rev-vdW-DF2 predicts that the dissociation of adsorbed CHCCCHCHO into adsorbed CHCCCHCO and H on Ir(100) has a breaking C-H bond distance at the TS of 1.34 angstrom, an absolute value of the transition-state imaginary frequency, frozen slab of 152 cm-1, a Bader charge on the adsorbate in the transition state (net) of -0.56 e and a zero-point energy correction to the forward activation energy of -0.12 eV.